First-principles data

| formula | symmetry | case | theory | remark | net moment [μB/atom] | lab value |
|---|---|---|---|---|---|---|
| Fe2CoPd | P4/mmm | (110) surface, 7.8 Å film | PBE | - | 2.00 | - |
| Cl3Gd | P63/m | - | revPBE | - | 1.75 | saturation moment per atom = 1.75 μB |
| Mg2CdCuZn4O8 | Pm | - | LDA | - | 0.06 | - |
| Fe2NiPt | Pmmm | - | LDA | - | 1.55 | - |
| (0001)-oriented hexagonal GdH3O3 surface | - | 7.2-Å-thick slab | PBE | - | 1.00 | - |
| (100)-oriented CoNiRu surface | P21/m | 8.7-Å-thick slab | r²SCAN+rVV10 | - | 1.17 | - |
| CoFe2Pt | Pmmm | - | PBEsol | - | 1.82 | - |
| BaMn2P2 | I4/mmm | (101) surface, 10.8 Å film | vdW-DF-C09 | - | 0.74 | - |
| CrNbO4 | I-4m2 | (100) surface, 3.9 Å film | HSE06 | - | 0.50 | - |
| (110)-oriented TmZn surface | Pm-3m | 4.9-Å-thick slab | LDA | - | 0.57 | - |
| Br5ClCrV | - | 2D form | MS2 | - | 0.62 | - |
| (110)-oriented Co3Fe surface | Pmmm | 4.0-Å-thick slab | PBE | - | 1.95 | - |
| NiPd | R-3m | (11-20) surface, 7.9 Å film | LDA | - | 0.53 | - |
| Cl6NiTi | R3 | 2D form, 2-layer | PBE | - | 0.25 | - |
| MnS | Fm-3m | (110) surface, 10.1 Å film | PBEsol | - | 1.80 | - |
| (111)-oriented L12 MnNi3 surface | Pm-3m | 6.2-Å-thick slab | PBE | - | 1.38 | - |
| La3O6V | P-62m | - | HSEsol | - | 0.20 | - |
| Tl2VCS | P-6m2 | - | HSE06 | - | 0.20 | - |
| Cl6CrV | - | 2D form | HSE06 | - | 0.62 | - |
| AsMn | Pnma | - | rev-vdW-DF2 | - | 0.79 | AsMn (phase not stated): saturation moment per atom = 1.7 μB (extrapolated to 50 at.% As and 0 K) |
| (100)-oriented Fe6Mn surface | C2/m | 4.4-Å-thick slab | r²SCAN | - | 2.76 | - |
| LiFe6Ge4 | R-3m | - | r²SCAN | not the ground state | 1.22 | - |
| CdCl4Fe | C2/m | 2D form, 2-layer | rev-vdW-DF2 | - | 0.67 | - |
| (100)-oriented AlCo2Ni surface | I4/mmm | 3.6-Å-thick slab | PBE | - | 0.86 | - |
| BeCoGeNi | F-43m | - | PBE | - | 0.20 | - |
| MoN | - | (11-20) film, about 7 Å thick, with V for the outermost Mo | PBE | - | 0.22 | - |
| (110)-oriented B2 FeV surface | - | 8.0-Å-thick slab | AM05 | - | 0.04 | - |
| (10-10)-oriented FeNi surface | R-3m | 3.6-Å-thick slab | PBE | - | 1.82 | - |
| (11-20)-oriented Co2Cu2Ni3 surface | R3m | 3.7-Å-thick slab | PBE | - | 0.85 | - |
| (0001)-oriented Co2Fe3 surface | R-3m | 8.2-Å-thick slab | LDA | - | 2.19 | - |
| (11-20)-oriented CrFeTe2 surface | P-3m1 | 6.0-Å-thick slab | PBEsol | doubtful | 1.22 | - |
| CuF8Na4Pd | P-1 | - | HSE06 | - | 0.07 | - |